Simulation summary

Formula & System & Method & Remark & VBM depth below vacuum [eV] \\
\hline
WTeSe & two-dimensional crystal & DFT (PBE) & - & 4.81 \\
ScAsSe2Te & sheet & HSE06 hybrid DFT & doubtful: the step to a band edge, which was taken from another method's bands, may not hold here & 6.78 \\
BiInSe2Te & two-dimensional crystal, under an in-plane biaxial strain of +0.5% & DFT (PBEsol) & doubtful & 5.76 \\
Pt3TeS2Se3 & sheet, -2% biaxial strain in its plane & DFT (PBEsol) & - & 5.52 \\